DFT results

- bixbyite In2O3 (Ia-3), Zn on In's site next to interstitial H, charge +1, spin 1/2, on the In site with 6 O at a mean 2.19 Å, about C1 symmetry, nucleus: Zn with 4 O at 1.97 to 2.12 Å, part of the defect, 2.61 Å from the atom with the most spin: r²SCAN on HSE06 geometries (remark: the isotropic part lacks core polarization) isotropic hyperfine coupling constant of ⁶⁷Zn -21.7 MHz, ⁶⁷Zn anisotropic hyperfine constant b (A∥ = a + 2b) 2.43 MHz